First-principles data

Within r2SCAN+rVV10, La4SnAsS2 (space group #10) is found to have a PDOS(EF) of sulfur 3p orbitals per eV per atom of S of 0.052. Within r2SCAN meta-GGA, HfZr2Ga9 (space group #123) is found to have a PDOS(EF) of hafnium 5d orbitals per eV per atom of Hf of 0.48, a PDOS(EF) of zirconium 4d orbitals per eV per atom of Zr of 0.54, a PDOS(EF) of gallium 4s orbitals per eV per atom of Ga of 0.10 and a PDOS(EF) of gallium 4p orbitals per eV per atom of Ga of 0.20. Within r2SCAN meta-GGA, Sc4IrPd3 (space group #123) is found to have a PDOS(EF) of scandium 3d orbitals per eV per atom of Sc of 0.54, a PDOS(EF) of iridium 5d orbitals per eV per atom of Ir of 0.52 and a PDOS(EF) of palladium 4d orbitals per eV per atom of Pd of 0.19. Within r2SCAN meta-GGA, YRh5As2 (space group #71) is found to have a PDOS(EF) of yttrium 4d orbitals per eV per atom of Y of 0.50, a PDOS(EF) of rhodium 4d orbitals per eV per atom of Rh of 0.72, a PDOS(EF) of arsenic 4s orbitals per eV per atom of As of 0.055 and a PDOS(EF) of arsenic 4p orbitals per eV per atom of As of 0.24. KCu6P2 (space group #123) was studied in r2SCAN meta-GGA, where its PDOS(EF) of copper 3d orbitals per eV per atom of Cu equals 0.17 and its PDOS(EF) of phosphorus 3p orbitals per eV per atom of P equals 0.63. Within r2SCAN+rVV10, In4SnTe5 (space group #139) is found to have a PDOS(EF) of indium 5s orbitals per eV per atom of In of 0.40, a PDOS(EF) of indium 5p orbitals per eV per atom of In of 0.18, a PDOS(EF) of tin 5s orbitals per eV per atom of Sn of 0.071, a PDOS(EF) of tin 5p orbitals per eV per atom of Sn of 0.27, a PDOS(EF) of tellurium 5s orbitals per eV per atom of Te of 0.023 and a PDOS(EF) of tellurium 5p orbitals per eV per atom of Te of 0.41. Within r2SCAN meta-GGA, Ca4PdAg (space group #15) is found to have a PDOS(EF) of calcium 3d orbitals per eV per atom of Ca of 0.46, a PDOS(EF) of palladium 4d orbitals per eV per atom of Pd of 0.092 and a PDOS(EF) of silver 4d orbitals per eV per atom of Ag of 0.023. EuAl (space group #59) was studied in r2SCAN meta-GGA, where its PDOS(EF) of europium 5d orbitals per eV per atom of Eu equals 0.50, its PDOS(EF) of europium 4f orbitals per eV per atom of Eu equals 0.55 and its PDOS(EF) of aluminum 3p orbitals per eV per atom of Al equals 0.32. Within r2SCAN meta-GGA, PdSb2 (space group #205) is found to have a PDOS(EF) of palladium 4d orbitals per eV per atom of Pd of 0.11, a PDOS(EF) of antimony 5s orbitals per eV per atom of Sb of 0.034 and a PDOS(EF) of antimony 5p orbitals per eV per atom of Sb of 0.33. W4Cr9 (space group R-3m) was studied in r2SCAN meta-GGA, where its PDOS(EF) of tungsten 5d orbitals per eV per atom of W equals 0.61 and its PDOS(EF) of chromium 3d orbitals per eV per atom of Cr equals 0.62. Within r2SCAN meta-GGA, Hf2NbVGe2 (space group Immm) is found to have a PDOS(EF) of hafnium 5d orbitals per eV per atom of Hf of 0.44, a PDOS(EF) of niobium 4d orbitals per eV per atom of Nb of 0.48, a PDOS(EF) of vanadium 3d orbitals per eV per atom of V of 0.92, a PDOS(EF) of germanium 4s orbitals per eV per atom of Ge of 0.003 and a PDOS(EF) of germanium 4p orbitals per eV per atom of Ge of 0.077. Within r2SCAN meta-GGA, Ba3Pd4Sn4 (space group #71) is found to have a PDOS(EF) of barium 5d orbitals per eV per atom of Ba of 0.48, a PDOS(EF) of palladium 4d orbitals per eV per atom of Pd of 0.27, a PDOS(EF) of tin 5s orbitals per eV per atom of Sn of 0.045 and a PDOS(EF) of tin 5p orbitals per eV per atom of Sn of 0.81. Within r2SCAN meta-GGA, ordered Mg1.5Zn3.5Ag (space group #166) is found to have a PDOS(EF) of silver 4d orbitals per eV per atom of Ag of 0.023 and a PDOS(EF) of zinc 3d orbitals per eV per atom of Zn of 0.005. Within r2SCAN meta-GGA, AgZn2Ga4 (space group P1) is found to have a PDOS(EF) of silver 4d orbitals per eV per atom of Ag of 0.066, a PDOS(EF) of zinc 3d orbitals per eV per atom of Zn of 0.010, a PDOS(EF) of gallium 4s orbitals per eV per atom of Ga of 0.095 and a PDOS(EF) of gallium 4p orbitals per eV per atom of Ga of 0.31. YIrPdGe2 (space group #119) was studied in r2SCAN meta-GGA, where its PDOS(EF) of yttrium 4d orbitals per eV per atom of Y equals 0.51, its PDOS(EF) of iridium 5d orbitals per eV per atom of Ir equals 0.76, its PDOS(EF) of palladium 4d orbitals per eV per atom of Pd equals 0.42, its PDOS(EF) of germanium 4s orbitals per eV per atom of Ge equals 0.027 and its PDOS(EF) of germanium 4p orbitals per eV per atom of Ge equals 0.26. Within r2SCAN meta-GGA, Ca12MgZn5 (space group #71) is found to have a PDOS(EF) of calcium 3d orbitals per eV per atom of Ca of 0.86 and a PDOS(EF) of zinc 3d orbitals per eV per atom of Zn of 0.005. Within r2SCAN meta-GGA, La4CoPd (space group #15) is found to have a PDOS(EF) of lanthanum 5d orbitals per eV per atom of La of 0.87, a PDOS(EF) of lanthanum 4f orbitals per eV per atom of La of 0.088, a PDOS(EF) of cobalt 3d orbitals per eV per atom of Co of 0.52 and a PDOS(EF) of palladium 4d orbitals per eV per atom of Pd of 0.14. Within r2SCAN meta-GGA, Ba2YbReO6 (space group #225) is found to have a PDOS(EF) of barium 5d orbitals per eV per atom of Ba of 0.081, a PDOS(EF) of ytterbium 5d orbitals per eV per atom of Yb of 0.14, a PDOS(EF) of ytterbium 4f orbitals per eV per atom of Yb of 1.72, a PDOS(EF) of rhenium 5d orbitals per eV per atom of Re of 1.87 and a PDOS(EF) of oxygen 2p orbitals per eV per atom of O of 0.20. Sc3SbP (space group Pmmn) was studied in r2SCAN meta-GGA, where its PDOS(EF) of scandium 3d orbitals per eV per atom of Sc equals 0.81, its PDOS(EF) of antimony 5s orbitals per eV per atom of Sb equals 0.002, its PDOS(EF) of antimony 5p orbitals per eV per atom of Sb equals 0.051 and its PDOS(EF) of phosphorus 3p orbitals per eV per atom of P equals 0.050. Within r2SCAN meta-GGA, PdAuZn2 (space group #123) is found to have a PDOS(EF) of palladium 4d orbitals per eV per atom of Pd of 0.24, a PDOS(EF) of gold 5d orbitals per eV per atom of Au of 0.087 and a PDOS(EF) of zinc 3d orbitals per eV per atom of Zn of 0.006. Within r2SCAN meta-GGA, La2Pd4SnGe3 (space group #115) is found to have a PDOS(EF) of lanthanum 5d orbitals per eV per atom of La of 0.86, a PDOS(EF) of lanthanum 4f orbitals per eV per atom of La of 0.11, a PDOS(EF) of palladium 4d orbitals per eV per atom of Pd of 0.33, a PDOS(EF) of tin 5s orbitals per eV per atom of Sn of 0.084, a PDOS(EF) of tin 5p orbitals per eV per atom of Sn of 0.39 and a PDOS(EF) of germanium 4s orbitals per eV per atom of Ge of 0.061. VGe2 (space group #139) was studied in r2SCAN meta-GGA, where its PDOS(EF) of vanadium 3d orbitals per eV per atom of V equals 0.93, its PDOS(EF) of germanium 4s orbitals per eV per atom of Ge equals 0.017 and its PDOS(EF) of germanium 4p orbitals per eV per atom of Ge equals 0.11. ScPd6Ga2 (space group C2/m) was studied in r2SCAN meta-GGA, where its PDOS(EF) of scandium 3d orbitals per eV per atom of Sc equals 0.46, its PDOS(EF) of palladium 4d orbitals per eV per atom of Pd equals 0.24, its PDOS(EF) of gallium 4s orbitals per eV per atom of Ga equals 0.085 and its PDOS(EF) of gallium 4p orbitals per eV per atom of Ga equals 0.42. Within r2SCAN meta-GGA, Yb2Cu2Al (space group Immm) is found to have a PDOS(EF) of ytterbium 5d orbitals per eV per atom of Yb of 0.47, a PDOS(EF) of ytterbium 4f orbitals per eV per atom of Yb of 1.04, a PDOS(EF) of copper 3d orbitals per eV per atom of Cu of 0.090 and a PDOS(EF) of aluminum 3p orbitals per eV per atom of Al of 0.71. VCr2Ge (space group #131) was studied in r2SCAN meta-GGA, where its PDOS(EF) of vanadium 3d orbitals per eV per atom of V equals 0.71, its PDOS(EF) of chromium 3d orbitals per eV per atom of Cr equals 0.54, its PDOS(EF) of germanium 4s orbitals per eV per atom of Ge equals 0.008 and its PDOS(EF) of germanium 4p orbitals per eV per atom of Ge equals 0.075. Hf5Ge4 (space group P63/mcm) was studied in r2SCAN meta-GGA, where its PDOS(EF) of hafnium 5d orbitals per eV per atom of Hf equals 0.51, its PDOS(EF) of germanium 4s orbitals per eV per atom of Ge equals 0.009 and its PDOS(EF) of germanium 4p orbitals per eV per atom of Ge equals 0.12. Within r2SCAN meta-GGA, Y3Mg4Cu2 (space group #12) is found to have a PDOS(EF) of yttrium 4d orbitals per eV per atom of Y of 1.04 and a PDOS(EF) of copper 3d orbitals per eV per atom of Cu of 0.061. ZrW2Fe9 (space group #166) was studied in r2SCAN meta-GGA, where its PDOS(EF) of zirconium 4d orbitals per eV per atom of Zr equals 0.36, its PDOS(EF) of tungsten 5d orbitals per eV per atom of W equals 0.85 and its PDOS(EF) of iron 3d orbitals per eV per atom of Fe equals 0.42. Within r2SCAN+rVV10, Ba6Bi2AsS (space group #14) is found to have a PDOS(EF) of barium 5d orbitals per eV per atom of Ba of 0.45, a PDOS(EF) of bismuth 6s orbitals per eV per atom of Bi of 0.014, a PDOS(EF) of bismuth 6p orbitals per eV per atom of Bi of 0.11, a PDOS(EF) of arsenic 4s orbitals per eV per atom of As of 0.009, a PDOS(EF) of arsenic 4p orbitals per eV per atom of As of 0.065 and a PDOS(EF) of sulfur 3p orbitals per eV per atom of S of 0.028. CoNiGa2 (space group #123) was studied in r2SCAN meta-GGA, where its PDOS(EF) of cobalt 3d orbitals per eV per atom of Co equals 0.39, its PDOS(EF) of nickel 3d orbitals per eV per atom of Ni equals 0.26, its PDOS(EF) of gallium 4s orbitals per eV per atom of Ga equals 0.025 and its PDOS(EF) of gallium 4p orbitals per eV per atom of Ga equals 0.15. Within r2SCAN meta-GGA, WMo4Cr (space group #123) is found to have a PDOS(EF) of tungsten 5d orbitals per eV per atom of W of 0.35, a PDOS(EF) of molybdenum 4d orbitals per eV per atom of Mo of 0.39 and a PDOS(EF) of chromium 3d orbitals per eV per atom of Cr of 0.56. Within r2SCAN meta-GGA, La2Rh4SnGe3 (space group #115) is found to have a PDOS(EF) of lanthanum 5d orbitals per eV per atom of La of 0.67, a PDOS(EF) of lanthanum 4f orbitals per eV per atom of La of 0.082, a PDOS(EF) of rhodium 4d orbitals per eV per atom of Rh of 0.49, a PDOS(EF) of tin 5s orbitals per eV per atom of Sn of 0.036, a PDOS(EF) of tin 5p orbitals per eV per atom of Sn of 0.42 and a PDOS(EF) of germanium 4s orbitals per eV per atom of Ge of 0.054.